PBEsol+SOC predicts that Co3Ru3Ge2Si (P-62m) has a net magnetic moment μ of 0.62 Bohr magnetons per atom.
DFT (LDA) predicts that Fe2Rh4Pt3 (C2/m) (remark: not the ground state) has a net magnetic moment μ of 0.68 Bohr magnetons per atom.
hybrid DFT (HSE06) gives a (100) film of CoZnSn (about 10 Å thick (on the ordered crystal's own axes), with Fe for the outermost Co) (remark: doubtful: the cells may be in different spin or electronic states, so their differences needn't come from the stated change) a net magnetic moment μ of 0.65 Bohr magnetons per atom.
BEEF-vdW gives the (101) face of Ti5RhCo4 (P4/mmm) (11.5 Å thick film) a net magnetic moment μ of 0.19 Bohr magnetons per atom.
hybrid DFT (HSE06) gives the (110) face of HfMnIrRh (F-43m) (8.9 Å thick film) a net magnetic moment μ of 1.15 Bohr magnetons per atom.
HISS gives the (010) surface of GdO2 (C2/m) (5.8 Å film) a net magnetic moment μ of 2.33 Bohr magnetons per atom.
DFT (r2SCAN) gives Rh3Co4 (R3m) a net magnetic moment μ of 1.41 Bohr magnetons per atom.
BLYP gives TiRh2Fe (C2/m) a net magnetic moment μ of 0.60 Bohr magnetons per atom.
hybrid DFT (HSE06) predicts that the (100) face of Co3Ni (I4/mmm) (3.5 Å thick film) has a net magnetic moment μ of 1.66 Bohr magnetons per atom.
DFT (PBEsol) predicts that Cs4Cu3NiAs4 (P1) has a net magnetic moment μ of 0.03 Bohr magnetons per atom.
hybrid DFT (HSE06) gives MnTe2S6 (C2/m) a net magnetic moment μ of 0.33 Bohr magnetons per atom.
DFT (r2SCAN) predicts that the (110) surface of GdCuS2 (P21/c) (9.3 Å film) has a net magnetic moment μ of 1.75 Bohr magnetons per atom.